Within GGA-PBEsol, the Mo-Cr compound Mo$_3$Cr (#123) is found to have a density of states within about 0.4 eV of the Fermi level of 0.752 states/eV per atom.
Within HSE, Ag$_\text{Au}$ (4-fold site) in barium gold germanide BaAu$_3$Ge (#12) (1 in 18) is found to have a density of states within about 0.4 eV of the Fermi level of 0.337 states/eV per atom.
Sb$_\text{Cr}$ in chromium platinum phosphide CrPt$_5$P (#123) (1 in 4) was studied in r2SCAN+rVV10, where its density of states within about 0.4 eV of the Fermi level equals 0.550 states/eV per atom, its spin polarisation near the Fermi level equals 58.76 %, its net spin moment of the cell equals 11.56 μB and its largest spin moment on one atom equals 3.551 μB.
Within GGA-PBEsol, B$_\text{i}^{0}$ in Pt-Au-Sn compound Pt$_6$AuSn (#123) (32-atom cell) is found to have a density of states within about 0.4 eV of the Fermi level of 0.805 states/eV per atom.
Within HISS, the Ca-Au-Zn compound CaAu$_6$Zn$_6$ (#191) is found to have a density of states within about 0.4 eV of the Fermi level of 0.288 states/eV per atom.
F$_\text{B}$ in tetragonal dichromium boride (1 in 8) was studied in BEEF-vdW, where its density of states within about 0.4 eV of the Fermi level equals 1.022 states/eV per atom.
Within mBEEF, alpha-diplatinum silicide (remark: doubtful) is found to have a density of states within about 0.4 eV of the Fermi level of 0.257 states/eV per atom.
Within revTPSS, the tungsten gallium silicide W$_2$GaSi$_3$ (#99) is found to have a density of states within about 0.4 eV of the Fermi level of 0.318 states/eV per atom.
Pd$_\text{In}^{0}$ in Mg-Pd-In compound Mg$_3$Pd$_4$In$_2$ (#164) (36-atom cell) was studied in r²SCAN, where its density of states within about 0.4 eV of the Fermi level equals 0.348 states/eV per atom.
Within MS-PBEl, O$_\text{N}$ (next to 4 Nb, 1 Ti and 1 Zr) in zirconium titanium niobium nitride Zr$_2$TiNbN$_4$ (#99) (1 in 16) is found to have a density of states within about 0.4 eV of the Fermi level of 0.390 states/eV per atom.
Hf substituting for Ti in Ti2WNi (Fm-3m) (1 in 16) was studied in r²SCAN, where its density of states within about 0.4 eV of the Fermi level equals 0.619 states/eV per atom.
Ni$_\text{Ti}$ in TiSi$_2$ (titanium disilicide) (#153) (1 in 9) was studied in GGA-PBEsol, where its density of states within about 0.4 eV of the Fermi level equals 0.408 states/eV per atom.
Within GGA-PBEsol, v$_\text{Co}^{0}$ in Hf$_2$FeIr$_2$CoGa$_2$ (#115) (32-atom cell) (remark: doubtful) is found to have a density of states within about 0.4 eV of the Fermi level of 0.342 states/eV per atom, a spin polarisation near the Fermi level of 8.94 % and a net spin moment of the cell of 1.299 μB.
Ag$_\text{Pd}$ in barium palladium gold boride Ba$_2$Pd$_6$AuB (#166) (1 in 24) was studied in r2SCAN+rVV10, where its density of states within about 0.4 eV of the Fermi level equals 0.272 states/eV per atom.
Within r²SCAN, neutral V_{Sr} in AlO6Sr2Ti (Fm-3m) (supercell of 40 atoms) is found to have a density of states within about 0.4 eV of the Fermi level of 0.631 states/eV per atom.
Within HSE, v$_\text{Nb}^{0}$ in niobium nickel silicide Nb$_2$NiSi$_2$ (#71) (35-atom cell) is found to have a density of states within about 0.4 eV of the Fermi level of 0.289 states/eV per atom.
Cu21Si2Ge (Immm) was studied in HSE, where its density of states within about 0.4 eV of the Fermi level equals 0.202 states/eV per atom and its energy of mixing from Cu7Si and Cu7Ge in the Fm-3m structure equals -0.458 meV/atom.
the Co-Ni-Pt-Cu compound Co$_2$NiPtCu$_6$ (#6) was studied in LDA, where its density of states within about 0.4 eV of the Fermi level equals 0.799 states/eV per atom, its spin polarisation near the Fermi level equals -39.93 % and its largest spin moment on one atom equals 1.500 μB.
Within BLYP, the Mg-Pt-Bi compound Mg$_3$Pt$_{12}$Bi (#123) is found to have a density of states within about 0.4 eV of the Fermi level of 0.676 states/eV per atom.
Mn substituting for Ni (site 3 of 4) in Ca3Ni8In (R3m) (12.5% Mn) was studied in HISS, where its density of states within about 0.4 eV of the Fermi level equals 0.253 states/eV per atom, its spin polarisation near the Fermi level equals 12.05 %, its net spin moment of the cell equals 8.279 μB and its largest spin moment on one atom equals 4.144 μB.
P$_\text{S}$ (next to 1 Cu and 3 Ti) in copper cobalt titanium sulfide Cu$_2$CoTi$_3$S$_8$ (#166) (1 in 16) was studied in r²SCAN, where its density of states within about 0.4 eV of the Fermi level equals 0.326 states/eV per atom, its spin polarisation near the Fermi level equals 31.72 %, its net spin moment of the cell equals 0.881 μB and its largest spin moment on one atom equals 0.585 μB.
the Ta-V-W-Mo compound TaVW$_4$Mo$_2$ (#115) was studied in TM, where its density of states within about 0.4 eV of the Fermi level equals 0.455 states/eV per atom.
Within LDA, Y2Ag2Mg3 (C2/m) is found to have a density of states within about 0.4 eV of the Fermi level of 0.680 states/eV per atom.
Within r²SCAN, v$_\text{Ta}^{0}$ (site 2 of 2) in Ta$_2$WSe$_2$Te$_4$ (#156) (36-atom cell) (remark: doubtful: the cells may differ in a second way, such as a distortion that only some of them made, so their differences needn't come from the stated change) is found to have a density of states within about 0.4 eV of the Fermi level of 0.397 states/eV per atom.